First-principles data

When CrAg2NaBr6 (R3) is calculated with r²SCAN+U+rVV10, the mean Bader atomic volume of sodium is 9.3 Å^3, the mean Bader atomic volume of silver is 20.9 Å^3, the mean Bader atomic volume of chromium is 10.3 Å^3 and the mean Bader atomic volume of bromine is 33.1 Å^3.
We ran r²SCAN on Ga3AgPt4Ca2 (P-4m2) and found that its mean Bader atomic volume of calcium is 13.5 Å^3, its mean Bader atomic volume of platinum is 24.8 Å^3, its mean Bader atomic volume of silver is 18.6 Å^3 and its mean Bader atomic volume of gallium is 14.7 Å^3.
We ran r²SCAN on Al9Pd2Sr (P6/mmm) and found that its mean Bader atomic volume of strontium is 21.3 Å^3, its mean Bader atomic volume of palladium is 35.9 Å^3 and its mean Bader atomic volume of aluminum is 15.1 Å^3.
We ran r²SCAN on CaIn (Pm-3m) and found that its mean Bader atomic volume of calcium is 15.6 Å^3 and its mean Bader atomic volume of indium is 41.0 Å^3.